Calculated properties

Calculations on an N dangling bond (backed by three Ga) with added F near the interface of SiO2 on the polar faces of Al0.25Ga0.75N (1.1 Å into the Al0.25Ga0.75N from interface 2, the N face, (000-1), of Al0.25Ga0.75N against SiO2) with r²SCAN (remark: one site in one model; the site was built around H, so may be tight; a lower structure may be missing; a nearby site is lower; a lower state of another sort isn't counted; not checked against measurements) yield a F passivation (binding) energy vs. interstitial F at 4.8 Å depth in Al<sub>0.25</sub>Ga<sub>0.75</sub>N, E<sub>F</sub> − E<sub>VBM</sub> = 0 in Al<sub>0.25</sub>Ga<sub>0.75</sub>N, positive if bound of 1.79 eV. Calculations on the reaction O-GaEt2* + H2O → O-GaEt(OH)* + C2H6 (co-reactant's ligand exchange; following O-H* + GaEt3 → O-GaEt2* + C2H6; the grafted Ga is bonded to one O and one OH of the surface) on bixbyite-structure In<sub>2</sub>O<sub>3</sub>(111) surface hydroxylated with 3.4 bridge-bonded OH per nm² (lateral cell area of 1.78 nm²) with r²SCAN+rVV10 yield a length of the newly formed Ga-O bond in the product of 1.89 Å. With PBEsol at r²SCAN's lattice, we obtain for Ti on Hf's site next to interstitial O in HfO2 (Pca21) (charge 0, at a 3-fold site of O, C1 symmetry) (remark: the structure may be metastable in r2SCAN) an O–O bond length at the defect of 1.435 Å. Calculations on SiH<sub>2</sub>Cl<sub>2</sub>(ads) → SiH<sub>2</sub>Cl(ads) + Cl(ads) on Si-terminated TaSi<sub>2</sub>(10-12) at an Cl precoverage of 9.2 nm⁻² (lateral cell area: 1.53 nm²) with rev-vdW-DF2 (remark: this method missed its lab check on clean surfaces' barriers; the surface itself rearranges; the layer rearranges into a lower form than its reference; it may split as it lands; the layer has a lower arrangement that the search missed; counts from the reactant's rearranged layer; the top may be too high, as its layer is in a higher form than the reactant's; may include a further rebuilding of the surface; the layer is metastable; only an estimate, as no saddle converged) yield an E<sub>TS</sub> − E<sub>IS</sub>, with the adsorbed reactant as initial state of 2.75 eV. Measurements on RhSi (P213) find a = 4.676 Å (FeSi type (B20)). With r²SCAN, we obtain for rhodium silicide (P2<sub>1</sub>3, no. 198) (B20-type structure) a lattice constant a of 4.682 Å. With r²SCAN, we obtain for polar o-HfO<sub>2</sub> co-doped on the cation sublattice with Sr (3.12%) and W (3.12%) (stress-free cell, one SQS of composition Hf<sub>30</sub>SrWO<sub>64</sub>, uniform +P to -P reversal, polar ↔ spacer layers) (remark: the same calculation in r2SCAN+rVV10 missed its lab check; another path to the same state is lower; real films switch at far lower fields) an ideal coercive field from the steepest point of the switching energy profile, forward of 17.7 MV/cm and a backward-switching intrinsic E<sub>c</sub>, from the steepest gradient of the energy–polarization path of 10.0 MV/cm. Calculations on the lanthanum-nitrogen pair (La<sub>Zr</sub>–N<sub>O</sub>) in monoclinic zirconium oxide (charge +3, spin 1/2, on the O site with 3 Zr at a mean 2.09 Å, about C1 symmetry, nucleus: La with 6 O at 2.21 to 2.43 Å and 1 N at 3.00 Å, part of the defect, 3.0 Å from the atom with the most spin) with DD-PBE0 on HSE06 geometries yield a Voronoi atomic spin population ρ of -0.001 electrons. With harmonic transition-state theory on optB88-vdW//rev-vdW-DF2, we obtain for OH_ads → H_ads + O_ads on O-precovered Rh(111), with 9.9 × 10^14 O atoms/cm² already on the surface (lateral cell area: 1.01 nm²) (remark: the same calculation in rev-vdW-DF2 missed its lab check on clean surfaces' barriers; the layer rearranges into a higher form than its reference, and a lower one may exist; the search may have missed a lower arrangement of the layer) a 300 °C reverse rate constant per site at unit coverages, log10(k/s⁻¹) of 6.8. With G0W0@ωB97X-D3(BJ)//ωB97X-D3(BJ), we obtain for gaseous Mo(NtBu)H (name: (tert-butylimido)hydridomolybdenum) (remark: not checked against measurements) a binding energy of occupied level 7 counted down from the HOMO, degenerate levels counted once of 10.2 eV, a binding energy of occupied level 8 counted down from the HOMO, degenerate levels counted once of 10.4 eV, a binding energy of occupied level 9 counted down from the HOMO, degenerate levels counted once of 10.8 eV, a binding energy of occupied level 10 counted down from the HOMO, degenerate levels counted once of 12.4 eV, a binding energy of occupied level 11 counted down from the HOMO, degenerate levels counted once of 12.7 eV and a binding energy of occupied level 12 counted down from the HOMO, degenerate levels counted once of 13.2 eV. Calculations on Ni(dmap) adsorbed on Ni/Si-terminated NiSi(111) precovered with 10.4 O per nm² (1.54 nm² cell, dmap: 1-dimethylamino-2-propoxide) with rev-vdW-DF2 (remark: the surface itself rearranges; the layer rearranges into a lower form than its reference; the layer has a lower arrangement that the search missed; may include a further rebuilding of the surface) yield a Ni–N bond length in the adsorbate of 2.08 Å and a C–N bond length in the adsorbate of 1.49 Å. Calculations on Si-C bond oxidation by H<sub>2</sub>SO<sub>5</sub>(aq) (low-k organosilicate, cluster model Si(OH)<sub>2</sub>F-CH<sub>3</sub>) (multi-step oxidation pathway, 3 extra explicit waters, 1 mol L⁻¹ pre-associated etchant) with PBE0-D3(BJ)/SMD//B3LYP-D4 (remark: this method missed its lab check; in ωB97M-V/SMD it lies below a neighboring minimum, so is no barrier from that side) yield a ΔG‡(TS1) relative to separated reactants (Si–O formation + 2 H transfers, 25 °C) of 57.7 kJ mol⁻¹. With HSE06 ΔSCF on r²SCAN+rVV10 geometries, we obtain for a surface Si atom (bonded to 2 Si, and to O and Ru of the adsorbate; 2.4 Å below the adsorbate-free surface's top heavy atom) beside reacted RuO4 (split into ORu (on Si) and 3 × O (on Si)) on Si(100)-2×1 surface saturated with H–Si–Si–NH<sub>2</sub> dimers, all oriented the same way within a row (surface concentration Γ = 0.85 nm⁻²) (remark: its lab check passed, but had no case like this; other products may be lower) a Si 2p3/2 binding energy (referenced to the vacuum level of the adsorbate-free surface, calibrated to one measured line) of 104.16 eV and a Si 2p3/2 binding energy shift relative to the substrate peak of 0.80 eV.